DFT results

At the DFT-PBEsol level, MgCd3SeS3 (R3m) shows a bulk modulus of 58 GPa.
At the DFT-PBEsol level, Zr2RuZn (P4/mmm) shows a density of states within about 0.2 eV of the Fermi level of 0.485 states/eV per atom, a shear modulus (Hill average) of 55.39 GPa, a Young's modulus (Hill average) of 147.8 GPa, an elastic constant C11 of 234.4 GPa, an elastic constant C12 of 113.7 GPa and an elastic constant C13 of 118.7 GPa.